Calculations on CH3C/Mo(321) (surface cell area 1.11 nm²) with RPBE//rev-vdW-DF2 yield an adlayer formation energy per adsorbate at 0.9/nm², with gaseous CH4 and H2 as reference states of 1.71 eV, an adlayer formation energy per adsorbate at 2.7/nm², with gaseous CH4 and H2 as reference states of 1.64 eV, an adlayer formation energy per adsorbate at 4.5/nm², with gaseous CH4 and H2 as reference states of 1.62 eV, an adlayer formation energy per adsorbate at 5.4/nm², with gaseous CH4 and H2 as reference states of 1.61 eV, an adlayer formation energy per adsorbate at 7.2/nm², with gaseous CH4 and H2 as reference states of 1.81 eV and an adlayer formation energy per adsorbate at 9.0/nm², with gaseous CH4 and H2 as reference states of 2.12 eV.